Simulation summary

Calculations on La5Y3Se8 (R-3m) with r2SCAN+rVV10 yield a number of 5d electrons per lanthanum atom in filled states of 2.2, a number of 4f electrons per lanthanum atom in filled states of 0.2, an occupied La 4f band centre relative to E_F of -2.25 eV, a number of 4d electrons per yttrium atom in filled states of 2.1, a number of 4p electrons per selenium atom in filled states of 4.5 and an occupied Se 4p band centre relative to E_F of -4.75 eV.
Calculations on ZrCrAl6 (P4/mmm) with r2SCAN yield a number of 4d electrons per zirconium atom in filled states of 3.6, an occupied Zr 4d band centre relative to E_F of -2.06 eV, a number of 3d electrons per chromium atom in filled states of 5.2, an occupied Cr 3d band centre relative to E_F of -1.80 eV, a number of 3p electrons per aluminum atom in filled states of 2.1 and an occupied Al 3p band centre relative to E_F of -3.67 eV.
Calculations on ScGeSe (P4/nmm) with r2SCAN yield a number of 3d electrons per scandium atom in filled states of 1.8, a number of 4s electrons per germanium atom in filled states of 1.4, an occupied Ge 4s band centre relative to E_F of -8.23 eV, a number of 4p electrons per germanium atom in filled states of 2.8, a number of 4p electrons per selenium atom in filled states of 4.7 and an occupied Se 4p band centre relative to E_F of -3.12 eV.
With r2SCAN, we obtain for VRhPd2 (Pmmn) a number of 3d electrons per vanadium atom in filled states of 3.7, an occupied V 3d band centre relative to E_F of -2.16 eV, a number of 4d electrons per rhodium atom in filled states of 8.3, an occupied Rh 4d band centre relative to E_F of -2.74 eV, a number of 4d electrons per palladium atom in filled states of 9.2 and an occupied Pd 4d band centre relative to E_F of -3.44 eV.
With r2SCAN, we obtain for NaAc4AuO8 (Cmmm) a number of 2p electrons per oxygen atom in filled states of 4.8 and a VBM-referenced center of mass of the occupied O 2p partial DOS of -1.43 eV.
Calculations on Ti5Ru6Ga (Immm) with r2SCAN yield a number of 4p electrons per gallium atom in filled states of 2.4 and an occupied Ga 4p band centre relative to E_F of -3.47 eV.
With r2SCAN, we obtain for LaRhF6 (Fm-3m) a number of 2p electrons per fluorine atom in filled states of 5.5 and a VBM-referenced center of mass of the occupied F 2p partial DOS of -4.16 eV.
With r2SCAN+rVV10, we obtain for Ba3Ag2S4 (C2/m) a number of 4d electrons per silver atom in filled states of 9.9, a VBM-referenced center of mass of the occupied Ag 4d partial DOS of -3.27 eV, a number of 5p electrons per barium atom in filled states of 6.0, a VBM-referenced center of mass of the occupied Ba 5p partial DOS of -12.24 eV, a number of 3p electrons per sulfur atom in filled states of 5.3 and a VBM-referenced center of mass of the occupied S 3p partial DOS of -1.74 eV.